Computed values

DFT-r2SCAN run on high-temperature clinoenstatite (MgSiO3) [C2/c], (010) surface finished: surface energy γ = 1.3 J m-2
DFT-r2SCAN run on Ti2Ni3Pd3 [P63/mmc, hexagonal] finished: bulk modulus K = 203 GPa
DFT-r2SCAN run on La3RuPt2In3(11-21) [P-6, hexagonal] finished: adsorption energy of intact CH4 (r²SCAN) = -0.25 eV
DFT-r2SCAN run on Ni7Ga [Fm-3m], (111) surface finished: surface energy γ = 1.9 J m-2